Simulation summary

When a free-standing 2D crystal of GaInSeTe (Cm) (2 monolayers) is calculated with PBE+D3(BJ), the ionization energy is 5.2 eV.
When the beta-silicon carbide(110) surface (13.9 Å thick hydrogen-passivated film) is calculated with HSE06 hybrid DFT, the ionization energy is 5.7 eV.